{"formula": "Ga5SbAs6", "sg": "P3m1", "xc": "DFT-PBEsol", "density of states within about 0.4 eV of the Fermi level [states/eV per atom]": 0.269}
{"formula": "Ta3Mo3ZnGe", "sg": "R3", "xc": "DFT-PBE", "volume [Å³/atom]": 16.2}
{"formula": "SnSi7", "sg": "Amm2", "xc": "PET-OMat-S (machine-learned potential)", "volume [Å³/atom]": 22.1}
{"formula": "Nb4TaC2N3", "sg": "P-6m2", "xc": "PET-OMat-S (machine-learned potential)", "formation energy [eV/atom]": -0.80}
{"formula": "Fe7Co", "sg": "Immm", "case": "+1% biaxial strain in the (001) plane", "xc": "DFT-PBEsol", "lattice constant a [Å]": 2.826, "lattice constant b [Å]": 3.987, "lattice constant c [Å]": 15.71, "density [g/cm³]": 8.437, "mean distance to the nearest neighbour [Å]": 2.415, "shortest distance from Fe to its first shell of neighbours [Å]": 2.413}
{"formula": "FeSi-type OsSi", "sg": "P213", "xc": "DFT-PBEsol", "remark": "without LO-TO splitting", "highest zone-center phonon [cm-1]": 478}
{"formula": "SiI3", "sg": "C2/m", "case": "same cell size and shape as SiBr3", "xc": "r2SCAN+D3(BJ)", "remark": "without LO-TO splitting", "highest zone-center phonon [cm-1]": 528}
{"formula": "SnGeSi2O8", "sg": "Imm2", "case": "(010) biaxial strain, ε = +2%", "xc": "BLYP", "hole mass (harmonic mean over directions) [m_e]": 1.399}
{"formula": "HgAu2SiS4", "case": "2D sheet", "xc": "DFT-PBE", "ionization potential [eV]": 5.48}
{"formula": "NbTiO4", "sg": "Cmmm", "xc": "DFT-PBEsol", "remark": "doubtful: it includes the strain energy of another functional's geometry", "formation energy [eV/atom]": -2.86}
{"formula": "In6Ga6TeS2Se9", "sg": "P31m", "case": "+3.6% biaxial strain in the (0001) plane", "xc": "PBE+D3(BJ)", "energy relative to the unstrained cell [meV/atom]": 16.98, "mean in-plane stress, positive in tension [GPa]": 2.595}
{"formula": "Hf3TiS8", "sg": "P2/m", "xc": "SevenNet-l3i5+D3(BJ) (machine-learned potential)", "volume [Å³/atom]": 20.8}